Ga₄Rh₅Sn (P4/mmm) by r2SCAN meta-GGA → absorption of a small sphere in water (400 to 700 nm) 16 μm²/μm³, absorption of a small sphere in water (700 to 1350 nm) 6.4 μm²/μm³